{"formula": "ZrCaSb2", "sg": "Fd-3m", "xc": "DFT-r2SCAN", "ΔHf [eV/atom]": -0.99}
{"formula": "Pb3Li2Cl8", "sg": "C2/m", "case": "without spin polarization", "xc": "HSEsol", "ΔHf [eV/atom]": -1.41}
{"formula": "GdCuHg6Cd8Te8Se8", "sg": "Pm", "xc": "r2SCAN+rVV10", "ΔHf [eV/atom]": -0.49}
{"formula": "Cs3Ga6IrS12", "sg": "R3", "xc": "DFT-r2SCAN", "ΔHf [eV/atom]": -0.96}
{"formula": "TiTaReAu", "sg": "P4/nmm", "xc": "DFT-r2SCAN", "ΔHf [eV/atom]": -0.48}
{"formula": "BeCu2GeSe4", "sg": "I-42m", "xc": "DFT-r2SCAN", "ΔHf [eV/atom]": -0.43}
{"formula": "orthorhombic MnCoSi", "sg": "Pnma", "xc": "DFT-r2SCAN", "ΔHf [eV/atom]": -0.46}
{"formula": "HfCuRbS3", "sg": "Cmcm", "xc": "DFT-r2SCAN", "ΔHf [eV/atom]": -1.48}
{"formula": "GaSr3NaAs2Te2", "sg": "P21/c", "xc": "r2SCAN+rVV10", "ΔHf [eV/atom]": -1.37}
{"formula": "Ti22N29", "sg": "C2/m", "xc": "DFT-r2SCAN", "ΔHf [eV/atom]": -1.66}
{"formula": "MoNbIrO6", "sg": "P42nm", "xc": "r2SCAN+rVV10", "ΔHf [eV/atom]": -2.01}
{"formula": "InAcGe", "sg": "Cmcm", "xc": "DFT-r2SCAN", "ΔHf [eV/atom]": -0.58}